First-principles data

Lu7Cr5O18 (P21/c)
functional: r2SCAN+U
remark: the magnetic order is undecided
largest atomic moment: 2.40 μB
magnetisation: 0.11 T
lead of parallel spins over the best other order: -13 meV per magnetic atom